{"compound": "ScInC", "space_group": "R-3m", "method": "r²SCAN", "remark": "doubtful: the cells may differ in a second way, such as a distortion that only some of them made, so their differences needn't come from the stated change", "density of states within about 0.2 eV of the Fermi level [states/eV per atom]": 0.270, "Drude plasma energy (mean over directions) [eV]": 4.171, "Drude plasma energy (in the basal plane) [eV]": 4.245, "Drude plasma energy (along c) [eV]": 4.020, "resistivity times mean free path, ρλ (mean over directions) [10⁻¹⁶ Ω m²]": 18.68, "resistivity times mean free path, ρλ (in the basal plane) [10⁻¹⁶ Ω m²]": 18.34}
{"compound": "WMoRh2", "space_group": "Pmmm, no. 47", "method": "r²SCAN", "density of states within about 0.2 eV of the Fermi level [states/eV per atom]": 0.479, "Drude plasma energy (mean over directions) [eV]": 7.078, "resistivity times mean free path, ρλ (mean over directions) [10⁻¹⁶ Ω m²]": 7.737}
{"compound": "HfTiSe2Te2", "space_group": "P3m1, no. 156", "system": "biaxial ε∥ = +1%, (0001) plane", "method": "r2SCAN+rVV10", "density of states within about 0.2 eV of the Fermi level [states/eV per atom]": 0.255, "energy relative to the unstrained cell [meV/atom]": 1.762, "mean in-plane stress, positive in tension [GPa]": 1.094}
{"compound": "Mo2RhNi", "space_group": "Pmmm, no. 47", "method": "BEEF-vdW", "density of states within about 0.2 eV of the Fermi level [states/eV per atom]": 0.822, "mean Fermi velocity [10⁵ m/s]": 3.423}
{"compound": "LaIrGe", "space_group": "P63/mmc, no. 194", "method": "HSE", "density of states within about 0.2 eV of the Fermi level [states/eV per atom]": 0.646}
{"compound": "NbCu", "space_group": "P2/m, no. 10", "method": "HSE", "density of states within about 0.2 eV of the Fermi level [states/eV per atom]": 0.649}
{"compound": "RuTiAl", "space_group": "I4mm, no. 107", "system": "[110], [001] shear strain component = +2.25%", "method": "r²SCAN", "density of states within about 0.2 eV of the Fermi level [states/eV per atom]": 0.363, "mean Fermi velocity [10⁵ m/s]": 2.767, "spin polarisation near the Fermi level [%]": 35.61, "largest spin moment on one atom [μB]": 0.625, "energy relative to the unstrained cell [meV/atom]": 2.462, "shear stress [GPa]": 2.377}
{"compound": "BaSrPd2Ga2Sn4", "space_group": "Amm2, no. 38", "method": "GGA-PBEsol", "density of states within about 0.2 eV of the Fermi level [states/eV per atom]": 0.356, "shear modulus (Hill average) [GPa]": 27.77, "Young's modulus (Hill average) [GPa]": 72.96, "Poisson's ratio (Hill average)": 0.314, "longitudinal speed of sound in a polycrystal [km/s]": 3.759, "transverse speed of sound in a polycrystal [km/s]": 1.958}
{"compound": "NdNi4In", "space_group": "F-43m", "method": "GGA-PBEsol", "remark": "doubtful", "density of states within about 0.2 eV of the Fermi level [states/eV per atom]": 1.858, "spin polarisation near the Fermi level [%]": 72.18}
{"compound": "L12 FePd3", "system": "biaxial ε∥ = +4.5%, (110) plane", "lab value": "unstrained FePd3 (Cu3Au (L1_2) type, ordered, Pm-3m): ordered moment 3 μB (for Fe, extrapolated to 0 K, neutron diffraction and magnetization)", "method": "OFR2", "density of states within about 0.2 eV of the Fermi level [states/eV per atom]": 0.841, "mean Fermi velocity [10⁵ m/s]": 3.185, "spin polarisation near the Fermi level [%]": -46.00, "largest spin moment on one atom [μB]": 3.353, "energy relative to the unstrained cell [meV/atom]": 53.86, "mean in-plane stress, positive in tension [GPa]": 12.98}
{"compound": "WTiV2C4", "space_group": "Pmm2, no. 25", "method": "MS2", "density of states within about 0.2 eV of the Fermi level [states/eV per atom]": 0.564}
{"compound": "Sc3GeSe2", "space_group": "Immm", "system": "-3% uniaxial strain along [100]", "method": "r²SCAN", "density of states within about 0.2 eV of the Fermi level [states/eV per atom]": 0.327, "energy relative to the unstrained cell [meV/atom]": 7.515, "uniaxial stress, positive in tension [GPa]": -3.881}
{"compound": "La6As3P", "space_group": "Cm, no. 8", "method": "GGA-PBEsol", "density of states within about 0.2 eV of the Fermi level [states/eV per atom]": 0.908}
{"compound": "CuAgSn8", "space_group": "C222", "method": "HISS", "density of states within about 0.2 eV of the Fermi level [states/eV per atom]": 0.400}
{"compound": "YFe2Ga2C", "space_group": "P4/mmm, no. 123", "method": "DFT-LDA", "density of states within about 0.2 eV of the Fermi level [states/eV per atom]": 0.651, "shear modulus (Hill average) [GPa]": 120.9, "Young's modulus (Hill average) [GPa]": 297.8, "elastic constant C11 [GPa]": 391.2, "elastic constant C12 [GPa]": 115.8, "elastic constant C13 [GPa]": 99.35}
{"compound": "Hf4GeC2S", "space_group": "P-6m2", "method": "HSEsol", "density of states within about 0.2 eV of the Fermi level [states/eV per atom]": 0.273}
{"compound": "Ba2AuCu", "space_group": "R3m", "system": "+1.2% uniaxial strain along [1-100]", "method": "GGA-PBEsol", "density of states within about 0.2 eV of the Fermi level [states/eV per atom]": 0.669, "mean Fermi velocity [10⁵ m/s]": 3.514, "energy relative to the unstrained cell [meV/atom]": 0.571, "uniaxial stress, positive in tension [GPa]": 0.435}
{"compound": "NbRu2", "space_group": "Fd-3m", "method": "SG4", "density of states within about 0.2 eV of the Fermi level [states/eV per atom]": 1.199, "shear modulus (Hill average) [GPa]": 113.1, "Young's modulus (Hill average) [GPa]": 299.4, "elastic constant C11 [GPa]": 398.1, "elastic constant C12 [GPa]": 226.0, "elastic constant C44 [GPa]": 135.7}
{"compound": "B19 TiPd", "space_group": "Pmma", "system": "-1.2% biaxial strain in the (100) plane", "method": "BEEF-vdW", "density of states within about 0.2 eV of the Fermi level [states/eV per atom]": 1.297, "mean Fermi velocity [10⁵ m/s]": 2.870, "energy relative to the unstrained cell [meV/atom]": 3.611, "mean in-plane stress, positive in tension [GPa]": -2.719}
{"compound": "ZnSbAs", "space_group": "P3m1", "method": "rev-vdW-DF2", "density of states within about 0.2 eV of the Fermi level [states/eV per atom]": 0.397, "mean Fermi velocity [10⁵ m/s]": 8.647}
{"compound": "Ir3In2Al", "space_group": "P4/mmm, no. 123", "system": "biaxial ε∥ = +3.6%, (001) plane", "method": "GGA-PBEsol", "density of states within about 0.2 eV of the Fermi level [states/eV per atom]": 0.339, "energy relative to the unstrained cell [meV/atom]": 28.66, "mean in-plane stress, positive in tension [GPa]": 6.962}
{"compound": "CsCl-type ruthenium monosilicide", "method": "DFT-LDA", "density of states within about 0.2 eV of the Fermi level [states/eV per atom]": 0.131}
{"compound": "HfZrB4", "space_group": "P6/mmm, no. 191", "method": "AM05", "density of states within about 0.2 eV of the Fermi level [states/eV per atom]": 0.107}
{"compound": "HfZr2", "space_group": "P-62m, no. 189", "method": "WC", "density of states within about 0.2 eV of the Fermi level [states/eV per atom]": 1.009}
{"compound": "LaNiAgGa", "space_group": "R3m", "method": "r2SCAN+rVV10", "density of states within about 0.2 eV of the Fermi level [states/eV per atom]": 0.686, "mean Fermi velocity [10⁵ m/s]": 3.830}
{"compound": "CaHfP", "space_group": "P4/nmm, no. 129", "method": "GGA-PBEsol", "density of states within about 0.2 eV of the Fermi level [states/eV per atom]": 0.367, "shear modulus (Hill average) [GPa]": 49.29, "Young's modulus (Hill average) [GPa]": 122.7, "elastic constant C11 [GPa]": 145.6, "elastic constant C12 [GPa]": 84.42, "elastic constant C13 [GPa]": 35.06}
{"compound": "YRhPtZn", "space_group": "F-43m, no. 216", "method": "HSE", "density of states within about 0.2 eV of the Fermi level [states/eV per atom]": 0.396, "mean Fermi velocity [10⁵ m/s]": 4.803}
{"compound": "CoGa2", "space_group": "P4/mmm, no. 123", "system": "+2% biaxial (110) strain at constant perpendicular cell length", "method": "rev-vdW-DF2", "density of states within about 0.2 eV of the Fermi level [states/eV per atom]": 0.584, "mean Fermi velocity [10⁵ m/s]": 4.968, "energy relative to the unstrained cell [meV/atom]": 10.07, "mean in-plane stress, positive in tension [GPa]": 5.500}
{"compound": "MgZr4Cu", "space_group": "P4/mmm", "method": "LDA (VWN)", "density of states within about 0.2 eV of the Fermi level [states/eV per atom]": 0.801}
{"compound": "CSi3", "space_group": "P-3m1, no. 164", "method": "DFT-LDA", "density of states within about 0.2 eV of the Fermi level [states/eV per atom]": 0.192}
{"compound": "MoVS2Se2", "space_group": "P3m1, no. 156", "system": "at 1 GPa", "method": "DFT-LDA", "density of states within about 0.2 eV of the Fermi level [states/eV per atom]": 0.448, "spin polarisation near the Fermi level [%]": -19.54, "largest spin moment on one atom [μB]": 0.507}
{"compound": "YAu2Si2", "space_group": "I4/mmm, no. 139", "method": "HSE", "density of states within about 0.2 eV of the Fermi level [states/eV per atom]": 0.188}